Formula  Case  Theory  Remark  Result
interstitial H in amorphous In-Hf oxide (In:Hf = 5:1)  mean over sites  HISS  a learned potential made the glass; not checked against measurements; some of its traps are shallow in r2SCAN, and may ionise in a larger cell  transition level below conduction band (+1/-1) -0.38 eV; transition level below conduction band (+1/-1, after any downhill hop at each charge) -0.34 eV
Cl on O's site in amorphous In-Ga-Zn oxide (In:Ga:Zn = 1:3:2)  at an O site originally bonded to Ga at 1.85 Å, In at 2.09 Å, In at 2.09 Å  DD-PBE0  a learned potential made the glass; not checked against measurements; one site in one model; one of its charges may have a lower form  transition level below conduction band (+1/-1) 0.10 eV
tetragonal perovskite barium titanium oxide  Si_Ba  hybrid DFT (HSE06)  the perfect host is probably unstable at 0 K; the host's gap is unsure  transition level below conduction band (+2/+1) 0.30 eV; transition level below conduction band (+1/0) 0.03 eV
self-trapped holes (a peroxide at charge +2) in amorphous In-Ga oxide (In:Ga = 1:5)  localized on atoms within a few Å of an O site at the valence band maximum, initially O–Ga 1.77 and 1.78 Å  HISS  a learned potential made the glass; not checked against measurements, and a related check on crystals missed; one site in one model  transition level below conduction band (+2/0) 2.49 eV; transition level above valence band (+2/0) 1.65 eV
O at an interstitial site in a-InGaZnO4  at a site where it rests at charge 0 as a peroxide ion, with O bonded to Ga at 1.87 Å, Zn at 2.24 Å, and O bonded to Zn at 2.02 Å, Zn at 2.17 Å, In at 2.31 Å  DD-PBE0  a learned potential made the glass; not checked against measurements, and a related check on crystals missed; a single hole may be bound too weakly; one site in one model  transition level below conduction band (-1/-2) 1.75 eV; transition level above valence band (-1/-2) 1.85 eV
Ag-for-N substitution in a suspended h-BN monolayer  -  dielectric-dependent range-separated hybrid r2SCAN  the conduction band edge is a weakly bound state; such values missed their lab check  transition level below conduction band (+2/+1) 7.14 eV; transition level below conduction band (+1/0) 5.04 eV; transition level below conduction band (0/-1) 1.29 eV
H interstitial in amorphous In-Ga-Sn-O (In:Ga:Sn = 4:1:1)  averaged over sites  DD-PBE0  a learned potential made the glass; not checked against measurements; some of its traps are shallow in r2SCAN, and may ionise in a larger cell  transition level below conduction band (+1/-1) -0.75 eV; transition level below conduction band (+1/-1, after any downhill hop at each charge) -0.73 eV
interstitial O in amorphous In-Ga-Zn oxide (In:Ga:Zn = 1:2:1)  at a site where it rests at charge 0 as a peroxide ion, with O bonded to Ga at 1.87 Å, Zn at 2.22 Å, and O bonded to Zn at 1.96 Å, In at 2.15 Å  HSE06 (relaxed in HSE06)  a learned potential made the glass; not checked against measurements, and a related check on crystals missed; one site in one model; includes a lasting rearrangement of the glass  transition level below conduction band (0/-1) 0.85 eV; transition level above valence band (0/-1) 1.99 eV
N dopant at the O site of amorphous Ga-Zn-O with cation ratio Ga:Zn = 1:2  on a threefold-coordinated O site with Ga (1.86, 1.88 Å) and Zn (1.96 Å) neighbors in the pristine host  HISS  a learned potential made the glass; not checked against measurements, and a related check on crystals missed; a single hole may be bound too weakly; one site in one model  transition level below conduction band (+1/0) 2.18 eV; transition level below conduction band (0/-1) 1.46 eV; transition level above valence band (+1/0) 1.48 eV; transition level above valence band (0/-1) 2.20 eV
N dopant at the O site of amorphous Ga-Zn-O with cation ratio Ga:Zn = 1:1  site: O, original bond lengths: O–Ga 1.85 and 1.89 Å, O–Zn 2.12 and 2.25 Å  hybrid DFT (HSE06)  a learned potential made the glass; not checked against measurements, and a related check on crystals missed; the RPA puts such levels lower in energy; one site in one model  transition level below conduction band (+1/-1) 1.57 eV
oxygen vacancy in amorphous In–Ga–Zn–O (In:Ga:Zn = 2:1:2)  averaged over samples  DD-PBE0  a learned potential made the glass; not checked against measurements  transition level below conduction band (+2/0, between each charge's most stable site) 0.05 eV